gas-phase silylation Pt(MeCp)(CH3)3 + Si2Cl6 → Pt(SiCl3)(MeCp)(CH3)2 + SiCl3CH3 | transition-state theory with Eckart tunneling on ωB97M-V//ωB97X-D3(BJ) (remark: not checked against measurements; part of the path wasn't followed, so the barrier may be higher; a far lower saddle may exist) | log₁₀ of the rate coefficient in cm³ molecule⁻¹ s⁻¹ at 100 °C in the high-pressure limit -44.1 | log₁₀ of the rate coefficient in cm³ molecule⁻¹ s⁻¹ at 200 °C in the high-pressure limit -38.3 | log₁₀ of the rate coefficient in cm³ molecule⁻¹ s⁻¹ at 300 °C in the high-pressure limit -34.5 | log₁₀ of the rate coefficient in cm³ molecule⁻¹ s⁻¹ at 400 °C in the high-pressure limit -31.9